First-principles data

An In atom (bonded to 5 O at 2.07 to 2.44 Å) in amorphous In-Ga-Zn-O (In:Ga:Zn = 4:1:1) (quenched structure 6, no defects) was studied in DFT-r2SCAN (remark: such values missed their lab check, which had only other elements; a learned potential made the glass), where its indium-115 quadrupolar coupling C_Q equals 179 MHz and its electric-field-gradient (EFG) asymmetry η equals 0.57.

Within DFT-r2SCAN, an In atom (bonded to 6 O at 2.11 to 2.25 Å) in In-Zn-O in the amorphous phase (In:Zn at. ratio 2:1) (quenched structure 7, no defects) (remark: such values missed their lab check, which had only other elements; a learned potential made the glass) is found to have an indium-115 quadrupolar coupling C_Q of 121 MHz and an electric-field-gradient (EFG) asymmetry η of 0.74.

An In atom (bonded to 5 O; 2.28 Å from the defect) at an O vacancy (charge +2; the missing O was bonded to 3 In and 1 Zn; nearest metals In at 2.3 Å, In at 2.3 Å, In at 2.4 Å, Zn at 2.8 Å and Zn at 3.3 Å) in amorphous In-Ga-Zn-O (In:Ga:Zn = 2:1:3) was studied in HSE06 on r2SCAN geometries (remark: such values missed their lab check, which had only other elements; a learned potential made the glass), where its indium-115 quadrupolar coupling C_Q equals 310 MHz.

Within DFT-r2SCAN, an In atom (bonded to 4 O; to 5 O without the defect; 2.40 Å from the defect) at an O vacancy holding one H (charge +1; as H on metal; the missing O was bonded to 2 In and 2 Zn; nearest metals Zn at 1.9 Å, In at 2.0 Å, Zn at 2.3 Å, In at 2.4 Å and Ga at 3.4 Å) in InGaZnO4 (amorphous, quench rate = 3 K/ps) (remark: such values missed their lab check, which had only other elements; a learned potential made the glass) is found to have an indium-115 quadrupolar coupling C_Q of 343 MHz and an electric-field-gradient (EFG) asymmetry η of 0.76.

An In atom (bonded to 5 O; 3.35 Å from the defect) at an O vacancy holding two H (charge +2; as one H on metal and a hydroxyl; the missing O was bonded to 2 Ga and 1 Zn; nearest metals Ga at 1.8 Å, Zn at 1.9 Å, Ga at 2.8 Å, Ga at 3.2 Å and In at 3.5 Å) in amorphous In-Ga-Zn-O (In:Ga:Zn = 10:1:1) was studied in DFT-r2SCAN (remark: such values missed their lab check, which had only other elements; a learned potential made the glass), where its indium-115 quadrupolar coupling C_Q equals 257 MHz and its electric-field-gradient (EFG) asymmetry η equals 0.55.

An In atom (bonded to 6 O; 3.02 Å from the defect) at interstitial H (charge -1; as H on metal; nearest metals Ga at 1.6 Å, Ga at 2.9 Å, In at 2.9 Å, In at 3.0 Å and Ga at 3.2 Å) in In-Ga-O in the amorphous phase (In:Ga at. ratio 3:1) was studied in LAK on r2SCAN geometries (remark: such values missed their lab check, which had only other elements; a learned potential made the glass; usually not the lowest form at this charge), where its indium-115 quadrupolar coupling C_Q equals 343 MHz.

An In atom (bonded to 5 O and 1 H; to 6 O without the defect; 2.03 Å from the defect) at an O vacancy holding one H (charge -1; as H on metal; the missing O was bonded to 2 In and 2 Ga; nearest metals In at 1.9 Å, Ga at 2.1 Å, In at 2.2 Å, Ga at 2.3 Å and Ga at 3.4 Å) in In-Ga-O in the amorphous phase (In:Ga at. ratio 2:1) was studied in HSE06 on r2SCAN geometries (remark: such values missed their lab check, which had only other elements; a learned potential made the glass; it may ionize in a larger cell; metals trap two of the electrons, and in HSE06 such forms are almost never as stable as charge +1; includes a lasting rearrangement of the glass), where its indium-115 quadrupolar coupling C_Q equals -304 MHz.

Within HSE06 on r2SCAN geometries, an In atom (with a share of the trapped electrons; neighbours O at 2.10, 2.10 and 2.10 Å; nearest metal In at 2.83 Å; 2.84 Å from the defect) at interstitial H (charge -1; as a hydroxyl; nearest metals In at 2.6 Å, Ga at 2.6 Å, In at 2.7 Å, Ga at 2.8 Å and In at 2.8 Å) in amorphous In-Ga-Zn-O (In:Ga:Zn = 2:3:1) (remark: such values missed their lab check, which had only other elements; a learned potential made the glass; metals trap two of the electrons, and in HSE06 such forms are almost never as stable as charge +1; includes a lasting rearrangement of the glass) is found to have an indium-115 quadrupolar coupling C_Q of -183 MHz and an electric-field-gradient (EFG) asymmetry η of 0.83.

Within DFT-r2SCAN, an In atom (bonded to 6 O; 2.31 Å from the defect) at an O vacancy holding one H (charge -1; as H on metal; the missing O was bonded to 2 In and 1 Ga; nearest metals In at 2.0 Å, Ga at 2.2 Å, In at 2.3 Å, In at 3.4 Å and Ga at 3.6 Å) in amorphous In-Ga-Zn-O (In:Ga:Zn = 3:1:1) (remark: such values missed their lab check, which had only other elements; a learned potential made the glass; metals trap two of the electrons, and in HSE06 such forms are almost never as stable as charge +1; the sign means little, as η is near 1) is found to have an indium-115 quadrupolar coupling C_Q of -237 MHz and an electric-field-gradient (EFG) asymmetry η of 0.96.

An In atom (bonded to 6 O at 2.12 to 2.44 Å) in In-Zn-O in the amorphous phase (In:Zn at. ratio 1:5) (quenched structure 5, no defects) was studied in HSE06 on r2SCAN geometries (remark: such values missed their lab check, which had only other elements; a learned potential made the glass), where its indium-115 quadrupolar coupling C_Q equals -162 MHz.

Within HSE06 on r2SCAN geometries, an In atom (bonded to 5 O; 3.17 Å from the defect) at interstitial H (charge -1; as H on metal; nearest metals Ga at 1.6 Å, Ga at 2.0 Å, Ga at 2.9 Å, Ga at 3.0 Å and In at 3.1 Å) in amorphous In-Ga oxide (In:Ga = 1:2) (remark: such values missed their lab check, which had only other elements; a learned potential made the glass; usually not the lowest form at this charge) is found to have an indium-115 quadrupolar coupling C_Q of -212 MHz.

An In atom (bonded to 5 O at 2.02 to 2.38 Å) in amorphous In-Ga-Zn-O (In:Ga:Zn = 3:2:1) (quenched structure 7, no defects) was studied in DFT-r2SCAN (remark: such values missed their lab check, which had only other elements; a learned potential made the glass), where its indium-115 quadrupolar coupling C_Q equals 214 MHz and its electric-field-gradient (EFG) asymmetry η equals 0.71.

An In atom (bonded to 6 O; 3.56 Å from the defect) at an O vacancy (charge +2; the missing O was bonded to 4 Zn; nearest metals Zn at 2.0 Å, Zn at 2.1 Å, Zn at 2.3 Å, Zn at 2.5 Å and Zn at 3.5 Å) in In-Zn-O in the amorphous phase (In:Zn at. ratio 1:2) was studied in LAK on r2SCAN geometries (remark: such values missed their lab check, which had only other elements; a learned potential made the glass; includes a lasting rearrangement of the glass), where its indium-115 quadrupolar coupling C_Q equals -218 MHz.

Within DFT-r2SCAN, an In atom (with a share of the trapped electrons; neighbours O at 2.15, 2.29, 2.29, 2.36 and 2.38 Å; nearest metal Zn at 2.79 Å; 3.97 Å from the defect) at an O vacancy holding one H (charge -1; as H on metal; the missing O was bonded to 1 In and 2 Zn; nearest metals Zn at 1.8 Å, In at 2.4 Å, Zn at 2.4 Å, In at 3.4 Å and Zn at 3.7 Å) in amorphous In-Zn oxide (In:Zn = 1:1) (remark: such values missed their lab check, which had only other elements; a learned potential made the glass; it may ionize in a larger cell; metals trap two of the electrons, and in HSE06 such forms are almost never as stable as charge +1) is found to have an indium-115 quadrupolar coupling C_Q of 211 MHz and an electric-field-gradient (EFG) asymmetry η of 0.34.

Within LAK on r2SCAN geometries, an In atom (bonded to 6 O; 3.68 Å from the defect) at an O vacancy (charge +2; the missing O was bonded to 1 In, 1 Ga and 2 Zn; nearest metals Zn at 1.9 Å, Zn at 2.2 Å, Ga at 2.4 Å, In at 2.6 Å and Zn at 3.1 Å) in amorphous In-Ga-Zn-O (In:Ga:Zn = 5:1:6) (remark: such values missed their lab check, which had only other elements; a learned potential made the glass) is found to have an indium-115 quadrupolar coupling C_Q of 272 MHz.

An In atom (bonded to 6 O at 2.02 to 2.46 Å) in In-Zn-O in the amorphous phase (In:Zn at. ratio 5:1) (quenched structure 3, no defects) was studied in HSE06 on r2SCAN geometries (remark: such values missed their lab check, which had only other elements; a learned potential made the glass), where its indium-115 quadrupolar coupling C_Q equals 347 MHz.

Within HSE06 on r2SCAN geometries, an In atom (bonded to 5 O; 3.89 Å from the defect) at an O vacancy holding two H (charge 0; as two H on metals; the missing O was bonded to 1 In, 2 Ga and 1 Zn; nearest metals Ga at 1.7 Å, Zn at 1.8 Å, In at 2.2 Å, Ga at 3.1 Å and In at 3.7 Å) in amorphous In-Ga-Zn-O (In:Ga:Zn = 2:1:1) (remark: such values missed their lab check, which had only other elements; a learned potential made the glass) is found to have an indium-115 quadrupolar coupling C_Q of -203 MHz.

Within DFT-r2SCAN, an In atom (bonded to 6 O at 2.04 to 2.35 Å) in amorphous In-Ga-Zn-O (In:Ga:Zn = 1:4:1) (quenched structure 6, no defects) (remark: such values missed their lab check, which had only other elements; a learned potential made the glass; the sign means little, as η is near 1) is found to have an indium-115 quadrupolar coupling C_Q of -167 MHz and an electric-field-gradient (EFG) asymmetry η of 0.97.

An In atom (bonded to 4 O; to 5 O without the defect; 1.90 Å from the defect) at an O vacancy (charge 0; the missing O was bonded to 2 In and 1 Zn; nearest metals In at 1.7 Å, In at 1.9 Å, Zn at 2.0 Å, Zn at 2.9 Å and Ga at 3.6 Å) in amorphous In-Ga-Zn-O (In:Ga:Zn = 2:1:2) was studied in HSE06 on r2SCAN geometries (remark: such values missed their lab check, which had only other elements; a learned potential made the glass), where its indium-115 quadrupolar coupling C_Q equals -200 MHz.

An In atom (bonded to 5 O; to 6 O without the defect; 3.35 Å from the defect) at an O vacancy holding two H (charge +2; as one H on metal and a hydroxyl; the missing O was bonded to 1 In and 3 Zn; nearest metals In at 1.9 Å, Zn at 2.2 Å, Zn at 2.2 Å, Zn at 2.3 Å and In at 3.3 Å) in In-Zn-O in the amorphous phase (In:Zn at. ratio 1:3) was studied in DFT-r2SCAN (remark: such values missed their lab check, which had only other elements; a learned potential made the glass), where its indium-115 quadrupolar coupling C_Q equals 117 MHz and its electric-field-gradient (EFG) asymmetry η equals 0.68.